DFT results

Calculations on F on O's site next to N on O's site in alpha-Al2O3 (R-3c) (in its lowest form at each charge) with r²SCAN (remark: the supercell may bias an open shell's anisotropy; not checked against measurements) yield a slope of the formation energy with tensile biaxial strain in the (001) plane (charge +1, Fermi level at the valence band top) of -20 meV/%, a slope of the formation energy with tensile strain under uniaxial stress along [100] (charge +1, Fermi level at the valence band top, minimum over orientations) of -52 meV/% and a slope of the formation energy with tensile strain under uniaxial stress along [100] (charge +1, Fermi level at the valence band top, maximum over orientations) of 19 meV/%.
Calculations on a defect pair of a tin dopant on a hafnium site and an oxygen monovacancy (SnHf–VO) in monoclinic hafnium(IV) oxide (P2$_{1}$/c) (ground-state structure at each charge state q) with DD-r2SCAN (remark: the supercell may bias an open shell's anisotropy; not checked against measurements) yield a slope of the formation energy with tensile biaxial strain in the (001) plane (charge -1, Fermi level at the valence band top) of -92 meV/% and a slope of the formation energy with tensile strain under uniaxial stress along [100] (charge -1, Fermi level at the valence band top) of -64 meV/%.
Calculations on P on Si's site next to a vacancy of O in alpha-quartz SiO2 (P3221) (in its lowest form at each charge) with DD-r2SCAN (remark: the supercell may bias an open shell's anisotropy; not checked against measurements) yield a slope of the formation energy with tensile biaxial strain in the (001) plane (charge 0) of 63 meV/%, a slope of the formation energy with tensile strain under uniaxial stress along [100] (charge 0, minimum over orientations) of 11 meV/% and a slope of the formation energy with tensile strain under uniaxial stress along [100] (charge 0, maximum over orientations) of 47 meV/%.